Simulation summary

At the HISS level, Te on O's site in monoclinic HfO2 (space group P21/c) (on the O site with 4 Hf neighbours at a mean 2.20 Å, net spin 1 μB at charge +5 and 0 μB at charge +4, in a metastable form at charge +4) (remark: it has rearranged away from the named sites; one charge is never the lowest (negative U); an unsure charge correction; such values missed their lab check) shows a luminescence band width at 0 K for capture of an electron by the defect with charge +5 of 0.47 eV.
At the DD-r2SCAN level, a F_C center in 4H-silicon carbide (space group P6_3mc, no. 186) (on the quasi-cubic site of C, net spin 0 μB at charge +3 and 1 μB at charge +2, in a metastable form at charge +3) (remark: one charge is never the lowest (negative U); such values missed their lab check) shows a luminescence band width at 0 K for capture of an electron by the defect with charge +3 of 0.28 eV.
At the r2SCAN level, Nb on Si's site in zinc-blende SiGe (space group F-43m) (an ordered alloy, net spin 1 μB at charge 0 and 2 μB at charge -1) (remark: such values missed their lab check) shows a luminescence band width at 0 K for capture of an electron by the defect with charge 0 of 0.06 eV and a full width at half maximum of the emission band at 0 K for hole capture at charge -1 of 0.06 eV.
At the r2SCAN level, an Au_Si center in quartz (silica) (space group P3_221, no. 154) (net spin 1 μB at charge 0 and 0 μB at charge -1) (remark: such values missed their lab check) shows a luminescence band width at 0 K for capture of an electron by the defect with charge 0 of 0.57 eV and a full width at half maximum of the emission band at 0 K for hole capture at charge -1 of 0.52 eV.
At the r2SCAN level, a H_i-P_Si pair in beta-silicon nitride (net spin 1 μB at charge -1 and 0 μB at charge -2) (remark: it has rearranged away from the named sites; one charge is never the lowest (negative U); such values missed their lab check) shows a full width at half maximum of the emission band at 0 K for hole capture at charge -2 of 0.63 eV.
At the HISS level, a Mn_La center in A-type lanthana (net spin 3 μB at charge +1 and 4 μB at charge 0, in a metastable form at charge 0) (remark: one charge is never the lowest (negative U); such values missed their lab check) shows a luminescence band width at 0 K for capture of an electron by the defect with charge +1 of 0.66 eV.
At the r2SCAN level, a Cu_In center in bixbyite indium(III) oxide (space group Ia-3, no. 206) (on the In site with 6 O neighbours at a mean 2.18 Å, net spin 2 μB at charge 0 and 1 μB at charge -1, in a metastable form at charge -1) (remark: one charge would lose its carrier to a band; the host also self-traps holes; such values missed their lab check) shows a full width at half maximum of the emission band at 0 K for hole capture at charge -1 of 0.41 eV.
According to HISS, a vacancy of Ga in β-Ga2O3 (space group C2/m) (on the Ga site with 4 O neighbours at a mean 1.84 Å, net spin 2 μB at charge -1 and 1 μB at charge -2, in a metastable form at charge -2) (remark: one charge is never the lowest (negative U); such values missed their lab check) has a luminescence band width at 0 K for capture of an electron by the defect with charge -1 of 0.59 eV.
According to DD-r2SCAN, an Ir_Ga center in IGZO (space group P2/m, no. 10) (with its cations ordered, net spin 1 μB at charge +1 and 2 μB at charge 0) (remark: a lower electronic state was found; such values missed their lab check) has a full width at half maximum of the emission band at 0 K for hole capture at charge 0 of 0.51 eV.
At the DD-r2SCAN level, Au on Si's site next to In on Si's site in diamond cubic Si (space group Fd-3m) (net spin 1 μB at charge +1 and 2 μB at charge 0) (remark: the spin is unsure; such values missed their lab check) shows a luminescence band width at 0 K for capture of an electron by the defect with charge +1 of 0.08 eV and a full width at half maximum of the emission band at 0 K for hole capture at charge 0 of 0.05 eV.
According to HISS, Co on Zr's site in monoclinic ZrO2 (space group P21/c) (net spin 5 μB at charge 0 and 4 μB at charge -1) (remark: such values missed their lab check) has a luminescence band width at 0 K for capture of an electron by the defect with charge 0 of 0.57 eV.
At the HSE06 level, a N_Ga center in wurtzite gallium nitride (net spin 0 μB at charge +2 and 1 μB at charge +1, in a metastable form at charge +1) (remark: such values missed their lab check) shows a luminescence band width at 0 K for capture of an electron by the defect with charge +2 of 0.40 eV.
At the DD-r2SCAN level, a Se_O center in α-aluminum oxide (space group R-3c, no. 167) (net spin 1 μB at charge +5 and 0 μB at charge +4) (remark: it has rearranged away from the named sites; an unsure charge correction; such values missed their lab check) shows a luminescence band width at 0 K for capture of an electron by the defect with charge +5 of 0.60 eV.
At the HISS level, a V_Si center in hafnon (hafnium silicate) (net spin 3 μB at charge +1 and 2 μB at charge 0) (remark: the same atoms are lower as another defect; the spin is unsure; such values missed their lab check) shows a luminescence band width at 0 K for capture of an electron by the defect with charge +1 of 0.55 eV.
At the HSE06 level, a C_N center in wurtzite aluminum nitride (space group P6_3mc, no. 186) (net spin 0 μB at charge +5 and 1 μB at charge +4, in a metastable form at charge +4) (remark: it has rearranged away from the named sites; an unsure charge correction; such values missed their lab check) shows a luminescence band width at 0 K for capture of an electron by the defect with charge +5 of 0.50 eV.